Calculated properties

PBEsol run on ZnAl2O4 spinel in Fd-3m, V substituting for Zn, 1 in 8 finished: total spin magnetic moment of the cell = 2.926 μ_B, maximum spin magnetic moment on a single atom = 2.126 μ_B
r2SCAN run on RbSrCl3 in Pnma, orthorhombic, (001) surface plane, t_film = 3.8 Å finished: ionization potential (IP) = 6.5 eV